DFT results

r2SCAN+rVV10 predicts that monoclinic copper manganese indium selenide (CuMnInSe₃) (Cm) has an abs(C_Q) for Mn of 9.62 MHz, a highest nuclear quadrupole resonance frequency of manganese of 2.63 MHz, an electric field gradient V_zz at In of -4.69 ×10²¹ V/m², a η_Q(In) of 0.71, an abs(C_Q) for In of 87.5 MHz and a highest nuclear quadrupole resonance frequency of indium of 14.0 MHz. r2SCAN+rVV10 gives Tl3Y3HfTe8 (R-3m) an abs(C_Q) for Hf of 349 MHz and a highest nuclear quadrupole resonance frequency of hafnium of 74.9 MHz. r²SCAN predicts that orthorhombic Cr-Ni-Pd compound CrNi₂Pd₆ (Fmmm) has an abs(C_Q) for Ni of 27.7 MHz and a highest nuclear quadrupole resonance frequency of nickel of 13.9 MHz. r²SCAN gives rhombohedral La-Nb-Co compound LaNb₂Co₉ (R3̄m) an abs(C_Q) for Nb of 51.4 MHz and a highest nuclear quadrupole resonance frequency of niobium of 8.57 MHz. r2SCAN+rVV10 gives C11H12CuMoN2O9P2 (P-1) an abs(C_Q) for Mo of 4.04 MHz and a highest nuclear quadrupole resonance frequency of molybdenum of 1.16 MHz. r²SCAN gives Pt9In2Sb (P4/mmm) an abs(C_Q) for Sb of 7.55 MHz and a highest nuclear quadrupole resonance frequency of antimony of 2.26 MHz. r2SCAN+rVV10 gives monoclinic potassium magnesium zirconium selenide (K₂MgZrSe₄) (P2/m) an abs(C_Q) for Zr of 20.7 MHz and a highest nuclear quadrupole resonance frequency of zirconium of 6.20 MHz. r²SCAN predicts that monoclinic strontium palladium gold germanide (Sr₂Pd₆AuGe) (C2/m) has an abs(C_Q) for Ge of 59.6 MHz and a highest nuclear quadrupole resonance frequency of germanium of 9.88 MHz. r²SCAN gives hexagonal Sr-Ca-Ga-Sn compound SrCaGa₂Sn₂ (P6₃/mmc) an abs(C_Q) for Ca of 0.706 MHz, a highest nuclear quadrupole resonance frequency of calcium of 0.151 MHz, an electric field gradient V_zz at Ga of 4.66 ×10²¹ V/m², a η_Q(Ga) of 0.00, an abs(C_Q) for Ga of 19.3 MHz and a highest nuclear quadrupole resonance frequency of gallium of 9.64 MHz. r²SCAN gives monoclinic lanthanum copper sulfide (LaCuS₂) (P2₁/c) an abs(C_Q) for Cu of 12.2 MHz and a highest nuclear quadrupole resonance frequency of copper of 6.14 MHz. r²SCAN gives TiNbIn2 (P4/mmm) an abs(C_Q) for Nb of 39.7 MHz, a highest nuclear quadrupole resonance frequency of niobium of 6.62 MHz, an electric field gradient V_zz at In of -13.5 ×10²¹ V/m², a η_Q(In) of 0.20, an abs(C_Q) for In of 251 MHz and a highest nuclear quadrupole resonance frequency of indium of 41.7 MHz. r²SCAN gives ZrZn3 (P63/mmc) an abs(C_Q) for Zn of 13.2 MHz and a highest nuclear quadrupole resonance frequency of zinc of 3.68 MHz. r2SCAN+rVV10 predicts that tetragonal Zn₂AsAt (I4̄2d) has an abs(C_Q) for As of 6.22 MHz, a highest nuclear quadrupole resonance frequency of arsenic of 3.11 MHz, an electric field gradient V_zz at At of -14.4 ×10²¹ V/m² and a η_Q(At) of 0.00. r²SCAN gives tetragonal scandium chromium boride (ScCr₂B₂) (I4/mmm) an abs(C_Q) for Cr of 8.65 MHz, a highest nuclear quadrupole resonance frequency of chromium of 4.32 MHz, an electric field gradient V_zz at B of -0.43 ×10²¹ V/m², a η_Q(B) of 0.00, an abs(C_Q) for B of 0.419 MHz and a highest nuclear quadrupole resonance frequency of boron of 0.209 MHz. r²SCAN gives tetragonal calcium cobalt rhodium germanide (CaCoRhGe₂) (I4̄m2) an abs(C_Q) for Ge of 28.8 MHz and a highest nuclear quadrupole resonance frequency of germanium of 4.78 MHz. r²SCAN predicts that rhombohedral BaGeF (R3̄m) has an abs(C_Q) for Ge of 42.8 MHz, a highest nuclear quadrupole resonance frequency of germanium of 7.14 MHz, an electric field gradient V_zz at F of -0.28 ×10²¹ V/m² and a η_Q(F) of 0.00. r2SCAN+U gives orthorhombic strontium calcium copper oxide (SrCaCuO₃) (Imm2) an abs(C_Q) for Ca of 1.11 MHz, a highest nuclear quadrupole resonance frequency of calcium of 0.235 MHz, an electric field gradient V_zz at Cu of 0.71 ×10²¹ V/m², a η_Q(Cu) of 0.51, an abs(C_Q) for Cu of 3.80 MHz and a highest nuclear quadrupole resonance frequency of copper of 1.98 MHz. r²SCAN gives tetragonal zirconium titanium platinum nitride (Zr₂TiPtN) (P4/mmm) an abs(C_Q) for Ti of 59.7 MHz, a highest nuclear quadrupole resonance frequency of titanium of 12.8 MHz, an electric field gradient V_zz at N of -0.97 ×10²¹ V/m², a η_Q(N) of 0.00, an abs(C_Q) for N of 0.480 MHz and a highest nuclear quadrupole resonance frequency of nitrogen of 0.360 MHz. r2SCAN+rVV10 predicts that rhombohedral rubidium lanthanum zirconium telluride (Rb₃La₃ZrTe₈) (R3̄m) has an abs(C_Q) for La of 15.7 MHz, a highest nuclear quadrupole resonance frequency of lanthanum of 3.36 MHz, an electric field gradient V_zz at Zr of -0.59 ×10²¹ V/m², a η_Q(Zr) of 0.00, an abs(C_Q) for Zr of 2.50 MHz and a highest nuclear quadrupole resonance frequency of zirconium of 0.750 MHz. r2SCAN+rVV10 predicts that tetragonal rubidium potassium zinc bromide (Rb₂KZnBr₅) (I4/mcm) has an abs(C_Q) for K of 0.807 MHz, a highest nuclear quadrupole resonance frequency of potassium of 0.404 MHz, an electric field gradient V_zz at Zn of -0.68 ×10²¹ V/m², a η_Q(Zn) of 0.00, an abs(C_Q) for Zn of 2.00 MHz and a highest nuclear quadrupole resonance frequency of zinc of 0.599 MHz. r²SCAN gives tetragonal Ag₂CdSiO₄ (I4̄) an abs(C_Q) for O of 2.21 MHz and a highest nuclear quadrupole resonance frequency of oxygen of 0.608 MHz. r2SCAN+rVV10 gives monoclinic potassium sodium neptunium sulfide (K₂Na₂NpS₄) (C2/m) an abs(C_Q) for Na of 2.20 MHz and a highest nuclear quadrupole resonance frequency of sodium of 1.23 MHz. r²SCAN gives orthorhombic scandium magnesium germanide (ScMgGe) (Pnma) an abs(C_Q) for Mg of 1.49 MHz, a highest nuclear quadrupole resonance frequency of magnesium of 0.394 MHz, an electric field gradient V_zz at Ge of 6.07 ×10²¹ V/m², a η_Q(Ge) of 0.26, an abs(C_Q) for Ge of 28.8 MHz and a highest nuclear quadrupole resonance frequency of germanium of 4.77 MHz. r²SCAN predicts that NbMnPt2 (P4/mmm) has an abs(C_Q) for Mn of 10.2 MHz and a highest nuclear quadrupole resonance frequency of manganese of 3.06 MHz. r²SCAN gives hexagonal Hf-Co-Ir-Ga compound Hf₃Co₂IrGa₃ (P6̄2m) an abs(C_Q) for Co of 85.7 MHz, a highest nuclear quadrupole resonance frequency of cobalt of 18.4 MHz, an electric field gradient V_zz at Ga of 5.69 ×10²¹ V/m², a η_Q(Ga) of 0.04, an abs(C_Q) for Ga of 23.5 MHz and a highest nuclear quadrupole resonance frequency of gallium of 11.8 MHz. r2SCAN+rVV10 gives trigonal Cs-Rb-Sn-Bi compound CsRbSn₂Bi₂ (P3m1) an abs(C_Q) for Rb of 7.30 MHz and a highest nuclear quadrupole resonance frequency of rubidium of 3.65 MHz. r2SCAN+rVV10 predicts that GeS (P63mc) has an abs(C_Q) for S of 5.89 MHz and a highest nuclear quadrupole resonance frequency of sulfur of 2.95 MHz. r2SCAN+rVV10 predicts that K4BaV2S8 (Ibam) has an abs(C_Q) for V of 1.48 MHz and a highest nuclear quadrupole resonance frequency of vanadium of 0.286 MHz. r²SCAN predicts that orthorhombic scandium copper nitride (Sc₃CuN) (Imma) has an abs(C_Q) for N of 0.102 MHz and a highest nuclear quadrupole resonance frequency of nitrogen of 0.093 MHz. r²SCAN gives monoclinic CsRbGeO₂S (C2/m) an abs(C_Q) for Rb of 23.1 MHz, a highest nuclear quadrupole resonance frequency of rubidium of 11.6 MHz, an electric field gradient V_zz at Ge of 11.9 ×10²¹ V/m², a η_Q(Ge) of 0.84, an abs(C_Q) for Ge of 56.3 MHz and a highest nuclear quadrupole resonance frequency of germanium of 8.82 MHz. r2SCAN+U+rVV10 predicts that trigonal Mn₃I₇Br (P3m1) has an abs(C_Q) for Br of 45.9 MHz and a highest nuclear quadrupole resonance frequency of bromine of 23.0 MHz. r²SCAN predicts that orthorhombic CeCr₂IO₈ (Cmmm) has an abs(C_Q) for I of 162 MHz and a highest nuclear quadrupole resonance frequency of iodine of 47.6 MHz.